Computed values

* Rh (Fm-3m, cubic), Si_Rh at the (111) intrinsic stacking fault: r2SCAN (remark: not checked against measurements) ΔE_seg (site adjacent to the fault plane, nearest position, negative = segregation favored) -0.123 eV
* Si (Fd-3m, cubic), Ge substituting for Si at an extrinsic stacking fault (ESF) on (111), q = 0: HSE06 on r2SCAN geometries (VASP) (remark: not checked against measurements) ΔE_seg (site adjacent to the fault plane, nearest position, negative = segregation favored) 0.006 eV, segregation energy at the lowest-energy site near the fault (negative = bound) -0.014 eV
* Ag (Fm-3m, cubic), Sc_Ag at the (111) intrinsic stacking fault: RPBE on rescaled r2SCAN geometries (VASP) (remark: not checked against measurements) ΔE_seg (site adjacent to the fault plane, nearest position, negative = segregation favored) 0.005 eV, segregation energy at the lowest-energy site near the fault (negative = bound) -0.002 eV
* Ru (P63/mmc, hexagonal), Ru-site Ga at the energy barrier top for 1/3[1-100] shear on (0001): r2SCAN (remark: not checked against measurements; the reference site may not be converged) ΔE_seg (site adjacent to the fault plane, nearest position, negative = segregation favored) -0.591 eV, change in fault energy per 1% of sites, estimated for a dilute random solid solution -21.8 mJ/m²
* single Cl-for-Co substitution 3.0 Å under the mixed Co–Si termination of CoSi(100), off-site relaxation of Cl: rev-vdW-DF2 (remark: this method missed its lab check on pure metals; reference state: metastable, as a structure with a displaced host atom lies lower) segregation energy ΔE_seg referenced to a like site 4.3 Å beneath the surface (negative values favour this site) -1.28 eV
* GaAs (F-43m, cubic), substitutional Be solute on the Ga site at a coherent (111) twin boundary, twinned by rotation, not reflection, net charge -1: PBEsol on rescaled r2SCAN geometries (VASP) (remark: not checked against measurements; uncertain by about 0.005 eV from the potential step across the fault) dopant segregation energy at the site closest to the fault plane, taken from the side of the polar fault with the lower dopant energy, negative values meaning segregation is favored 0.031 eV, dopant segregation energy at the most favorable site near the fault, taken from the side of the polar fault with the lower dopant energy, negative values meaning segregation is favored -0.001 eV
* Sb_Ta in TaSi2(10-12) (Si-terminated, site depth 1.2 Å), off-site relaxation of Sb: BEEF-vdW on rescaled rev-vdW-DF2 geometries (remark: the same calculation in rev-vdW-DF2 missed its lab check on pure metals; reference state: metastable, as a structure with a displaced host atom lies lower) segregation energy ΔE_seg referenced to a like site 4.2 Å beneath the surface (negative values favour this site) -3.54 eV
* Zr (P63/mmc, hexagonal), vacancy on the Zr site at the (0001) I2 SF: r2SCAN (remark: not checked against measurements) ΔE_seg (site adjacent to the fault plane, nearest position, negative = segregation favored) 0.051 eV, segregation energy at the lowest-energy site near the fault (negative = bound) -0.075 eV
* Cu (Fm-3m, cubic), substitutional Be solute on the Cu site at a coherent (111) twin boundary: RPBE on r2SCAN geometries (remark: not checked against measurements) ΔE_seg (site adjacent to the fault plane, nearest position, negative = segregation favored) -0.025 eV
* GaN (P63mc, hexagonal), As_N at the (10-10) IDB* inversion domain boundary, q = 0: HSE06 on r2SCAN geometries (remark: not checked against measurements) ΔE_seg (site adjacent to the fault plane, nearest position, negative = segregation favored) 0.206 eV, segregation energy at the lowest-energy site near the fault (negative = bound) -0.025 eV
* SiC (F-43m), Al on Si's site at the intrinsic stacking fault on (111), charge -1: r2SCAN (VASP) (remark: not checked against measurements; uncertain by about 0.01 eV from the potential step across the fault) dopant segregation energy at the site closest to the fault plane, taken from the side of the polar fault with the lower dopant energy, negative values meaning segregation is favored 0.040 eV, dopant segregation energy at the most favorable site near the fault, taken from the side of the polar fault with the lower dopant energy, negative values meaning segregation is favored -0.029 eV
* MoSi2 (I4/mmm, tetragonal), tin on the silicon sublattice at the (110) stacking fault, 1/4[1-11] translation across the fault plane: RPBE on r2SCAN geometries (remark: not checked against measurements) ΔE_seg (site adjacent to the fault plane, nearest position, negative = segregation favored) 0.146 eV, segregation energy at the lowest-energy site near the fault (negative = bound) -0.013 eV
* InN (P63mc), Mg on In's site at the inversion domain boundary of the type IDB* on (10-10), charge -1: HSE06 on r2SCAN geometries (remark: not checked against measurements) ΔE_seg (site adjacent to the fault plane, nearest position, negative = segregation favored) -0.067 eV
* InSb (F-43m, cubic), Si_In at the (111) intrinsic stacking fault, q = +1: r2SCAN (VASP) (remark: not checked against measurements; the reference site may not be converged; uncertain by about 0.005 eV from the potential step across the fault) dopant segregation energy at the site closest to the fault plane, taken from the side of the polar fault with the lower dopant energy, negative values meaning segregation is favored 0.010 eV, dopant segregation energy at the most favorable site near the fault, taken from the side of the polar fault with the lower dopant energy, negative values meaning segregation is favored 0.000 eV
* Al (Fm-3m), Pb on Al's site at the intrinsic stacking fault on (111): RPBE on rescaled r2SCAN geometries (VASP) (remark: not checked against measurements) ΔE_seg (site adjacent to the fault plane, nearest position, negative = segregation favored) -0.135 eV
* W (Im-3m, cubic), W-site P at the energy barrier top for 1/2[1-11] shear on (110): RPBE on r2SCAN geometries (remark: not checked against measurements) ΔE_seg (site adjacent to the fault plane, nearest position, negative = segregation favored) -1.139 eV
* GaP (F-43m, cubic), substitutional S on the P sublattice at an anti-phase boundary on (110), with an in-plane translation away from the ideal structure, q = +1: HSE06 on r2SCAN geometries (VASP) (remark: not checked against measurements) ΔE_seg (site adjacent to the fault plane, nearest position, negative = segregation favored) 0.554 eV, segregation energy at the lowest-energy site near the fault (negative = bound) -0.059 eV
* ZnSe (F-43m, cubic), substitutional Sc solute on the Zn site at a coherent (111) twin boundary, twinned by rotation, not reflection, net charge +1: HSE06 on r2SCAN geometries (remark: not checked against measurements) dopant segregation energy at the site closest to the fault plane, taken from the side of the polar fault with the lower dopant energy, negative values meaning segregation is favored -0.016 eV, dopant segregation energy at the most favorable site near the fault, taken from the side of the polar fault with the lower dopant energy, negative values meaning segregation is favored -0.036 eV
* Ir (Fm-3m, cubic), Ir-site Mg at the energy barrier top for 1/6[11-2] shear on (111): PBEsol on r2SCAN geometries (remark: not checked against measurements) ΔE_seg (site adjacent to the fault plane, nearest position, negative = segregation favored) -0.168 eV
* ScAl3 (Pm-3m, cubic), Sc vacancy at the (111) antiphase boundary, 1/2[1-10] translation across the fault plane: RPBE on rescaled r2SCAN geometries (VASP) (remark: not checked against measurements) ΔE_seg (site adjacent to the fault plane, nearest position, negative = segregation favored) 0.072 eV
* Au (Fm-3m, cubic), Au-site W at the energy barrier top for 1/6[11-2] shear on (111): RPBE on r2SCAN geometries (remark: not checked against measurements) ΔE_seg (site adjacent to the fault plane, nearest position, negative = segregation favored) 0.138 eV, segregation energy at the lowest-energy site near the fault (negative = bound) 0.009 eV
* InP (F-43m, cubic), substitutional Ti on the In sublattice at an anti-phase boundary on (110), with an in-plane translation away from the ideal structure, q = +1: HSE06 on r2SCAN geometries (remark: not checked against measurements; the reference site may not be converged) ΔE_seg (site adjacent to the fault plane, nearest position, negative = segregation favored) 0.587 eV, segregation energy at the lowest-energy site near the fault (negative = bound) 0.017 eV
* AlAs (F-43m, cubic), Se_As at the (111) intrinsic stacking fault, q = +1: PBEsol on r2SCAN geometries (remark: not checked against measurements) dopant segregation energy at the site closest to the fault plane, taken from the side of the polar fault with the lower dopant energy, negative values meaning segregation is favored 0.025 eV, dopant segregation energy at the most favorable site near the fault, taken from the side of the polar fault with the lower dopant energy, negative values meaning segregation is favored 0.002 eV
* AlP (F-43m, cubic), As_Al at the (111) intrinsic stacking fault, q = 0: r2SCAN (VASP) (remark: not checked against measurements) ΔE_seg (site adjacent to the fault plane, nearest position, negative = segregation favored) -0.140 eV, change in the fault energy per 1% of sites (of the Al sites, estimated for a dilute random solution) -2.8 mJ/m²
* C (Fd-3m, cubic), substitutional Sc solute on the C site at a coherent (111) twin boundary, q = -1: PBEsol on r2SCAN geometries (remark: not checked against measurements) ΔE_seg (site adjacent to the fault plane, nearest position, negative = segregation favored) -0.138 eV, segregation energy at the lowest-energy site near the fault (negative = bound) -0.742 eV
* CdTe (F-43m), interstitial He at the coherent twin boundary on (111), a rotation twin, charge 0: HSE06 on r2SCAN geometries (remark: not checked against measurements) defect–fault interaction energy at the energetically preferred fault site, negative if attractive -0.079 eV
* single F-for-Si substitution 2.6 Å under the mixed Si–Ti termination of Ti5Si3(0001), off-site relaxation of F: BEEF-vdW on rescaled rev-vdW-DF2 geometries (remark: the same calculation in rev-vdW-DF2 missed its lab check on pure metals; reference state: run without spin, though it may be magnetic) segregation energy ΔE_seg referenced to a like site 5.1 Å beneath the surface (negative values favour this site) -0.17 eV
* one iodine atom incorporated on the silicon sublattice in the outermost plane of the silicon-terminated (011) face of IrSi, lattice parameters b < a < c: BEEF-vdW on rescaled rev-vdW-DF2 geometries (remark: the same calculation in rev-vdW-DF2 missed its lab check on pure metals; reference state: a whole plane shifted sideways, so it may depend on the slab's size) segregation energy ΔE_seg referenced to a like site 4.5 Å beneath the surface (negative values favour this site) -3.45 eV
* RuAl (Pm-3m), Si on Ru's site at the antiphase boundary on (110), with a shift of 1/2[1-11], after sliding sideways from the ideal structure: PBEsol on r2SCAN geometries (remark: not checked against measurements; the reference site may not be converged) ΔE_seg (site adjacent to the fault plane, nearest position, negative = segregation favored) -0.206 eV
* AlN (P63mc), B on Al's site at the I1 stacking fault on (0001), charge 0: r2SCAN (remark: not checked against measurements) ΔE_seg (site adjacent to the fault plane, nearest position, negative = segregation favored) 0.068 eV, segregation energy at the lowest-energy site near the fault (negative = bound) -0.003 eV, change in fault energy per 1% of sites, estimated for a dilute random solid solution -0.9 mJ/m²
* Si-terminated MnP-type RhSi(011) with As substituted for one Rh atom 0.8 Å below the surface, axis convention b < a < c, As relaxes away from the substitutional site: r2SCAN+rVV10 on rescaled rev-vdW-DF2 geometries (remark: the same calculation in rev-vdW-DF2 missed its lab check on pure metals; metastable, as the impurity lies lower away from the site; reference state: a whole plane shifted sideways, so it may depend on the slab's size) segregation energy ΔE_seg referenced to a like site 3.3 Å beneath the surface (negative values favour this site) -1.43 eV
* Mo (Im-3m), Y on Mo's site at the coherent twin boundary on (112): PBEsol on r2SCAN geometries (remark: not checked against measurements) ΔE_seg (site adjacent to the fault plane, nearest position, negative = segregation favored) -0.142 eV, segregation energy at the lowest-energy site near the fault (negative = bound) -0.159 eV